1. monoclinic HfO2 [P21/c, no. 14], interstitial Hf (Hf_i), charge -1, spin 1/2, about C1 symmetry, nucleus: O with 4 Hf at 2.10 to 2.26 Å, 3.26 Å from the atom with the most spin: PBEsol on HSE06 geometries isotropic ¹⁷O hyperfine coupling a -15.7 MHz, axial ¹⁷O hyperfine coupling b (A∥ = a + 2b) -4.31 MHz, quadrupole coupling eQVzz/h of ¹⁷O -0.97 MHz, net spin on the atom (in its Voronoi cell) 0.058 electrons
2. the gas-phase reaction Hf(N(CH3)2)4 + Si(NH2)4 → Hf(NHSi(NH2)3)(N(CH3)2)3 + HN(CH3)2, second reactant: a molecular model of an amino group; surface modeled: silicon nitride: r²SCAN-D4//ωB97X-D3(BJ) (remark: not checked against measurements; another of the model's groups binds in the highest saddle, which may lie too low) activation enthalpy at 298 K (from separated reactants, singlet path) -33.2 kJ/mol
3. previously adsorbate-free (10-10) face of AlN loaded with 2.2 HBr per square nanometer, 0.93 nm^2 surface supercell: r²SCAN+rVV10 (remark: from a provisional projection) mean Br-Al ICOHP (added Br bonded to 1 Al) -6.52 eV, mean Br-Al bond order ICOBI (added Br bonded to 1 Al) 0.84
4. HfSiO4 [I41/amd], N on O's site next to a vacancy of O, charge 0, spin 1/2, about Cs symmetry, nucleus: Si with 1 N at 1.63 Å and 2 O at 1.64 Å, with the most spin: PBEsol on HSE06 geometries (remark: this charge is never the stable one; the isotropic part lacks core polarization) isotropic ²⁹Si hyperfine coupling a -269 MHz, axial ²⁹Si hyperfine coupling b (A∥ = a + 2b) -33.0 MHz
5. bare Cu2O(111), ordered monolayer of the alcohol C8H18O (R-OH → RO* + H*, R = octyl, H* on a surface anion): BEEF-vdW on rev-vdW-DF2 geometries (remark: this kind of calculation missed its lab check; a non-stoichiometric surface may be more stable; at one density or more, not every molecule is bonded to the surface; at one density or more, protons moved, so the layer isn't quite the equation's product; at one density or more, includes a rearrangement of the surface) packing density with the lowest energy per molecule (out of 3.23 and 4.84) 3.23 molecules/nm²
6. silanol-terminated SiO2 (α-cristobalite, (101) face) with 4.9 single ≡Si–OH sites per nm², adsorbed product of the step O-Hf(MeCp)2(OMe)* + O3 → O-Hf(MeCp)(OMe)(MeCpO3)* (earlier: Hf(MeCp)2Me(OMe) binds at O-H and loses Me as CH4), θ = 0.61 nm⁻²: r²SCAN on r²SCAN+rVV10 geometries (remark: the product may have lower forms) shift of the vacuum level by the adsorbate (relative to the adsorbate-free surface) -0.63 eV
7. melt-quenched amorphous InGaZnO4 (quench rate 3 K/ps), O atom (bonded to 2 Ga and 1 Zn; 2.63 Å from the defect) at interstitial H (charge -1; as a hydroxyl; nearest metals Zn at 2.3 Å, Zn at 2.6 Å, Zn at 2.6 Å, In at 2.7 Å and Zn at 2.9 Å): r²SCAN (remark: such values missed their lab check; a learned potential made the glass; metals trap two of the electrons, and in HSE06 such forms are almost never as stable as charge +1; includes a lasting rearrangement of the glass) quadrupole coupling C_Q of ¹⁷O 5.06 MHz, field-gradient asymmetry η 0.71
8. O⁺ fragment ion production via e⁻ + O2CH → HCO + O⁺ + 2e⁻ in the gas phase, parent molecule: the neutral radical of the formato ligand: B2GP-PLYP-D3(BJ)//ωB97X-D3(BJ) (remark: not checked against measurements) thermochemical threshold energy at 0 K 17.69 eV
9. anatase TiO2 [I41/amd, no. 141], vacancy-Al pair (V_O–Al_Ti), charge +2, spin 1/2, about C1 symmetry, nucleus: O with 3 Ti at 2.05 to 2.23 Å, with the most spin: r²SCAN on HSE06 geometries (remark: the defect's images may have set the spin's place; in a test radical the isotropic part was over 25% off the all-electron value) isotropic ¹⁷O hyperfine coupling a -96.9 MHz, axial ¹⁷O hyperfine coupling b (A∥ = a + 2b) -120 MHz
10. transition state in the aqueous oxidation of the Si-Si bond of SiH(SiH3)2-SiH3 (a cluster model of silicon) by ClO⁻, 3 further explicit waters, etchant at 1 mol/L, one-step oxidation; at this point: 2 Si-O bonds form, Si-Si breaks and O-Cl breaks: B3LYP-D4/C-PCM Si-Si distance (bond to the leaving group) 2.436 Å, magnitude of the imaginary frequency 318 cm-1, Si-O distance (forming bond) 2.702 Å, angle between the forming bond and the bond to the leaving group 42 degrees
11. Ge–Ge bond oxidation in GeH2(GeH3)-GeH3 (a germanium cluster model) by H2O2 in aqueous solution, oxidation by a one-step mechanism, 1 mol dm⁻³ etchant, 3 explicit water molecules added: LC-ωPBE-D3(BJ)/SMD//B3LYP-D4 (remark: this method missed its lab check; the change with temperature is unreliable; B3LYP-D4 and ωB97M-V disagree, so the saddle may be misplaced; ωB97M-V's barriers for Ge and SiGe are far above those from measured etch rates) log10 of the Eyring rate per bond in s⁻¹ (80 °C, 1 mol/L of etchant) -19.5
12. one Al adatom on a bare (010)-oriented NiSi surface (Pnma cell with its shortest axis along b): transition-state theory on r²SCAN+rVV10 (remark: this method missed its lab check on barriers; probably depends on the cell's size; the thin slab distorts; the surface is metastable, as it has a lower form) rate per path of hopping in the second easiest direction (25 °C) 1e-11 s⁻¹, rate per path of hopping in the second easiest direction (100 °C) 6.5e-07 s⁻¹, rate per path of hopping in the second easiest direction (250 °C) 0.20 s⁻¹, rate per path of hopping in the second easiest direction (400 °C) 220 s⁻¹
13. glassy In2O3, O atom (bonded to 3 In; 2.25 Å from the defect) at interstitial H (charge -1; as a hydroxyl; nearest metals In at 2.7 Å, In at 2.8 Å, In at 2.9 Å, In at 3.0 Å and In at 3.1 Å): LAK on r²SCAN geometries (remark: such values missed their lab check; a learned potential made the glass; it may ionize in a larger cell; metals trap two of the electrons, and in HSE06 such forms are almost never as stable as charge +1) quadrupole coupling C_Q of ¹⁷O -4.53 MHz
14. gas-phase silyl group transfer between RuOF4 and Si2H6 producing RuO(SiH3)F3 and SiH3F: ωB97X-D3(BJ) Ru-F distance (reacting bond in the first reactant) 1.83 Å, Ru-F Mayer bond order (reacting bond in the first reactant) 0.83, Hirshfeld charge on the Ru in the first reactant 1.00 e, Si-Si distance (reacting bond in the second reactant) 2.33 Å, Si-Si Mayer bond order (reacting bond in the second reactant) 0.95, Hirshfeld charge on the Si at the reaction site in the second reactant 0.2 e
15. Au self-diffusion along the Σ11 (113)[1-10] symmetric tilt grain boundary in fcc Au: RPBE (remark: the same calculation in r2SCAN missed its lab check; may depend on the cell's width) migration barrier of the Au self-interstitial (along [1-10]) 0.25 eV, migration barrier of the Au self-interstitial (along [33-2]) 0.25 eV
16. gaseous MgMe2, name: dimethylmagnesium: PBE0-D3(BJ)//ωB97X-D3(BJ) (remark: not checked against measurements) vertical ionization energy 8.45 eV, adiabatic ionization energy 8.06 eV
17. one bromine atom on suspended monolayer 1H-WS2 with a single top-side sulfur vacancy, at the transition state for permeation: r²SCAN+rVV10 (remark: bonds of the sheet break open) height above the sheet's mid-plane -0.83 Å, Bader charge of Br -0.37 e, magnetic moment in the PAW sphere of Br 0.00 μB, shortest distance from the guest Br to the sheet's W 2.43 Å, largest displacement of an atom of the sheet 1.54 Å, deformation energy of the sheet 8.39 eV
18. oxidation of the Ge–Si bond in the SiGe cluster model Ge(SiH3)(OH)2-SiH3 by HO2⁻ in water, 3 extra explicit H2O, [etchant] = 1 M, multistep oxidation pathway: ωB97M-V/SMD//B3LYP-D4 (remark: this method missed its lab check) Gibbs energy of the reactant complex relative to the separated reactants (25 °C) 20.9 kJ/mol, Gibbs energy of the first intermediate relative to the separated reactants (adduct, 25 °C) 6.0 kJ/mol, Gibbs energy of the second transition state relative to the separated reactants (Si-O forms and Ge-O breaks, 25 °C) 21.5 kJ/mol, Gibbs energy of the second intermediate relative to the separated reactants (with the bond whole, 25 °C) 4.3 kJ/mol, Gibbs energy of the third transition state relative to the separated reactants (Ge-Si breaks, 25 °C) 12.0 kJ/mol, Gibbs energy of the third intermediate relative to the separated reactants (with the bond broken and nothing in its place, 25 °C) -16.3 kJ/mol
19. reaction Mo(CH2CHCH2)Cp(CO)2* → Mo(cyclo[CCHCHCHCH])(CH2CHCH2)(CO)2* + H* on Mo(110) precovered with 1.1 (Cp) per nm², cell cross-section 1.75 nm^2: harmonic transition-state theory on rev-vdW-DF2 (remark: this method missed its lab check on clean surfaces' barriers; it may split as it lands; may be too fast, as any rise to the separated fragments isn't counted) log10 of the forward rate constant in s⁻¹ (200 °C) 5.3, log10 of the forward rate constant in s⁻¹ (300 °C) 6.6, log10 of the forward rate constant in s⁻¹ (400 °C) 7.5
20. initially bare Si(100), with buckled dimers (p(2×2)), after adsorbing 5.1 HF per nm², 1.18 nm² cell: r²SCAN+rVV10 (remark: a rebuilt layer, which a real surface needn't reach) mean Bader charge before the modification (surface Si bonded to 1 H of the added atoms) -0.02 e, mean Bader charge after the modification (surface Si bonded to 1 H of the added atoms) 0.76 e, mean length of the intact back bonds to Si before the modification (surface Si bonded to 1 H of the added atoms) 2.352 Å, mean length of the intact back bonds to Si after the modification (surface Si bonded to 1 H of the added atoms) 2.367 Å
21. ZrO2:Y (tetragonal P42/nmc, 12.5 cat.% Y, compensating V_O at 3.12% of O sites, dopants sequentially filling adjacent cation planes ⊥ polar-phase c axis), Zr28Y4O62 cell at its equilibrium lattice parameters: GGA-PBEsol shortest edge of the pseudocubic cell 5.115 Å, middle edge of the pseudocubic cell 5.129 Å, longest edge of the pseudocubic cell 5.135 Å
22. monoclinic ZrO2 [P21/c, no. 14], As atom occupying an O lattice site (As_O), Wyckoff position 4e, coordinated by 3 Zr and 1 O at an average distance of 2.21 Å: r²SCAN distance from the As atom to its nearest neighbour, O (charge +5) 1.80 Å, displacement of the As atom from the lattice site (charge +5) 1.79 Å, distance from the As atom to its nearest neighbour, O (charge +3) 1.83 Å, displacement of the As atom from the lattice site (charge +3) 1.33 Å, distance from the As atom to its nearest neighbour, O (charge +1) 1.99 Å, displacement of the As atom from the lattice site (charge +1) 1.37 Å
23. rutile GeO2 [P42/mnm], N on O's site next to a vacancy of O, charge +2, spin 1/2, about C2v symmetry, nucleus: Ge with 4 O at 1.76 to 1.88 Å and 1 N at 1.86 Å, 1.86 Å from the atom with the most spin, mean of 2 alike: HSE quadrupole coupling eQVzz/h of ⁷³Ge 44.4 MHz, field-gradient asymmetry η 0.44, net spin on the atom (in its Voronoi cell) -0.011 electrons, net s spin on the atom (in its PAW sphere) -0.007 electrons, net p spin on the atom (in its PAW sphere) -0.012 electrons, net d spin on the atom (in its PAW sphere) 0.002 electrons
24. polar Pca2₁ phase of Hf0.5Zr0.5O2 with 6.25 cat.% Gd and compensating vacancies on 1.56% of O sites, (001) film, +1% biaxial strain, Hf15Zr15Gd2O63 SQS cell, homogeneous polarization switching with polar and spacer layers interchanged: r²SCAN (remark: not checked against measurements) switching barrier 25.5 meV per formula unit, energy of the reversed state relative to the start, with the dopants left in place 13.9 meV per formula unit, spontaneous polarization (half the charge switched along c) 42.4 μC/cm²
25. the reaction CCH2CH2CHCCH2CHC* → CCH2CH2CCCH2CHC* + H* on Ir(211): RPBE//rev-vdW-DF2 (remark: not checked against measurements) reaction energy (each species adsorbed separately) -0.80 eV
26. gaseous Hf(NEt2), name: (diethylamido)hafnium: ωB97M-V without VV10//ωB97X-D3(BJ) (remark: not checked against measurements) mean static electronic polarizability 22.4 Å³
27. reaction Al(acac)(CH3)2* → Al(acac)(CH3)* + CH3* on Al/Ir-terminated IrAl(110), acac: acetylacetonate: harmonic transition-state theory on optB88-vdW//rev-vdW-DF2 (remark: the same calculation in rev-vdW-DF2 missed its lab check on barriers; a bond is so stretched that an adsorbate may be little more than its pieces) log10 of the forward rate constant in s⁻¹ (200 °C) 10.9, log10 of the forward rate constant in s⁻¹ (300 °C) 11.3, log10 of the forward rate constant in s⁻¹ (400 °C) 11.6
28. zircon (ZrSiO4), H interstitial (H_i), charge -1, atom: O with 1 Si at 1.71 Å and 2 Zr at 2.14 to 2.26 Å, 3.3 Å from the defect: r²SCAN ΔSCF (remark: such values missed their lab check) core-level O 1s binding-energy shift (relative to the perfect crystal) -0.91 eV, initial-state part of the O 1s shift (relative to the perfect crystal) -0.68 eV, final-state (screening) part of the O 1s shift (relative to the perfect crystal) -0.23 eV
29. gas-phase dissociation SiMeI2 → SiMeI + I: CCSD(T)//ωB97X-D3(BJ) (remark: not checked against measurements) bond dissociation energy at 0 K 1.84 eV
30. cobalt interstitial in amorphous Al2O3, defect charge +2, EF at mid-gap, mean over cells (lowest-energy site in each): HSE06 on r²SCAN geometries (remark: not checked against measurements; a learned potential made the glass) solution energy (against a free Co atom) -3.57 eV
31. Ru(0001) with one hcp-bound O atom per four top-layer Ru atoms (2×2 periodicity), C atom (bonded to 3 H and Si; C-Si 1.89 Å; one of 2 alike) of intact adsorbed SiMe3(NHSiMe3), θ = 0.99 nm⁻²: r²SCAN ΔSCF on r²SCAN+rVV10 geometries (remark: not checked against measurements) core-level C 1s binding-energy shift (relative to C bonded to 3 H and Si in gaseous SiMe3(NHSiMe3), after adding the adsorbate-free surface's work function) -0.92 eV, initial-state part of the C 1s shift (relative to C bonded to 3 H and Si in gaseous SiMe3(NHSiMe3), after adding the adsorbate-free surface's work function) 1.54 eV, final-state (screening) part of the C 1s shift (relative to C bonded to 3 H and Si in gaseous SiMe3(NHSiMe3), after adding the adsorbate-free surface's work function) -2.46 eV
32. the gas-phase reaction SiH3(NEtMe) → SiH4 + MeN=CHMe: r²SCAN-D4//PBE0-D3(BJ) (remark: not checked against measurements) reaction enthalpy at 298 K 112.6 kJ/mol